First-principles data

DFT-PBEsol predicts that grain-boundary self-diffusion of Ir along the Σ5 (310)[001] STGB in fcc Ir (remark: the same calculation in r2SCAN missed its lab check) has a vacancy migration barrier along [001] (Ir vacancy) of 1.40 eV, a vacancy migration barrier along [1-30] (Ir vacancy) of 1.50 eV, an Ir self-interstitial Em ∥ [001] of 0.46 eV and an Ir self-interstitial Em ∥ [1-30] of 0.38 eV.